Within r²SCAN+rVV10, Im-3m Na(110) on Cmcm BaPd(010) is found to have a work of separation of 0.395 J/m², a shortest distance across of 3.25 Å and a contact potential of 0.799 eV.

Fm3̄m Ag(100) grown on P6₃mc KSnAs(101̄0) was studied in r²SCAN+rVV10 (remark: this method failed a lab check: work of separation), where its work of separation equals 0.980 J/m².

F-43m GaAs(110) on I4/mmm Ba3In2O6(001), fit 2 was studied in r²SCAN+rVV10, where its work of separation equals 0.504 J/m², its shortest distance across equals 1.92 Å and its interface dipole equals 1.61 eV.

Pm3̄m NiAl(110) grown on Pm3̄m FeCo(110) was studied in r²SCAN+rVV10, where its work of separation equals 4.65 J/m², its shortest distance across equals 2.47 Å and its contact potential equals -0.149 eV.

Fm3̄m Al(111) grown on Cmcm Nb₂B₃(010), lattice match 2 was studied in r²SCAN+rVV10, where its work of separation equals 3.49 J/m², its shortest distance across equals 2.51 Å and its contact potential equals -0.0542 eV.

Within r²SCAN+rVV10, Fm3̄m Au(111) grown on C2/m AlNbO₄(110) (remark: this method failed a lab check: work of separation) is found to have a work of separation of 0.667 J/m².

Within r²SCAN+rVV10, Pmc2₁ AlGaN₂(100) [wurtzite (11-20)] grown on P4̄m2 AlGaAs₂(112) [zincblende (110)] is found to have a work of separation of 1.26 J/m², a shortest distance across of 1.90 Å and an interface dipole of -0.126 eV.

Within r²SCAN+rVV10, F-43m ZnTe(110) on Fm-3m PbS(100), fit 2 is found to have a work of separation of 0.392 J/m², a shortest distance across of 2.39 Å and an interface dipole of 1.09 eV.

Within r²SCAN+rVV10, P4/mmm TiAlN2(001) [rock salt (100)] on Fm-3m Rh(100) is found to have a work of separation of 3.93 J/m², a shortest distance across of 2.09 Å and a contact potential of -3.41 eV.

Cmce Ga(100) grown on Pnma TiB(101) was studied in r²SCAN+rVV10, where its work of separation equals 3.58 J/m², its shortest distance across equals 2.27 Å and its contact potential equals 1.27 eV.

I4̄ Zr₃Te(101) grown on Fm3̄m Cu(110), lattice match 2 was studied in r²SCAN+rVV10, where its work of separation equals 2.78 J/m², its shortest distance across equals 2.48 Å and its contact potential equals -1.02 eV.

Within r²SCAN+rVV10, Im3̄m Li(110) grown on P6₃mc AlN(101̄0) (remark: this method failed a lab check: work of separation) is found to have a work of separation of 1.57 J/m².

Within r²SCAN+rVV10, Fm3̄m Al(110) grown on P4/nmm LaCuOS(102), lattice match 3 (remark: this method failed a lab check: work of separation) is found to have a work of separation of 1.57 J/m².

Within r²SCAN+rVV10, I4̄3d Cu₁₅Si₄(110) grown on P4₂/mnm RuO₂(100) is found to have a work of separation of 2.05 J/m², a shortest distance across of 1.66 Å and a contact potential of -1.32 eV.

Within r²SCAN+rVV10, Pn-3m Cu2O(110) on F-43m DyNiSb(110) is found to have a work of separation of 2.38 J/m², a shortest distance across of 2.20 Å and an interface dipole of 0.0363 eV.

P3̄m1 Ag₂BaS₂(0001) grown on P6₃/mmc MoSe₂(0001) was studied in r²SCAN+rVV10, where its work of separation equals 0.499 J/m², its shortest distance across equals 2.87 Å and its interface dipole equals 0.329 eV.

Within r²SCAN+rVV10, Ir(111) on a Sb₂O₃(100) (valentinite type) substrate (remark: this method failed a lab check: a work of adhesion's change between two substrates) is found to have a work of separation of 0.860 J/m², a work of adhesion (at most twice the metal's surface energy) of 0.861 J/m² and a contact angle of 135 degrees.

Within r²SCAN+rVV10, Im3̄m Li(110) grown on Pm3̄m ScPt(110) is found to have a work of separation of 1.65 J/m², a shortest distance across of 2.56 Å and a contact potential of -0.426 eV.

I4̄2d MgGeP₂(101) grown on F4̄3m ZnSe(110), lattice match 2 was studied in r²SCAN+rVV10, where its work of separation equals 0.671 J/m², its shortest distance across equals 2.32 Å and its interface dipole equals -0.824 eV.

R-3m Bi2Se3(0001) on R-3m NaInS2(10-11) was studied in r²SCAN+rVV10, where its work of separation equals 0.269 J/m², its shortest distance across equals 2.81 Å and its interface dipole equals 0.357 eV.

P6/mmm SrPd₅(0001) grown on I4/mmm Gd₂BiO₂(001) was studied in r²SCAN+rVV10, where its work of separation equals 3.34 J/m², its shortest distance across equals 2.68 Å and its contact potential equals 1.10 eV.

R3̄m NaErS₂(101̄4) grown on Fd3̄m Ge(110), lattice match 2 was studied in r²SCAN+rVV10, where its work of separation equals 0.518 J/m², its shortest distance across equals 2.49 Å and its interface dipole equals -0.969 eV.

Fd3̄m Ti₂C(100) grown on I4̄2m Cu₂HgSiTe₄(001) was studied in r²SCAN+rVV10 (remark: this method failed a lab check: work of separation), where its work of separation equals 1.82 J/m².

R-3m ScAlCO(01-12) on P63/mmc MoSe2(0001) was studied in r²SCAN+rVV10, where its work of separation equals 0.419 J/m², its shortest distance across equals 2.66 Å and its interface dipole equals -0.655 eV.